According to DFT (LDA), Fe2AsPTe2 in P-1, no. 2 (remark: doubtful: it includes the strain energy of another functional's geometry) has an E_mix (ref. FePTe and FeAsTe, both P21/c) of 6.832 meV atom⁻¹.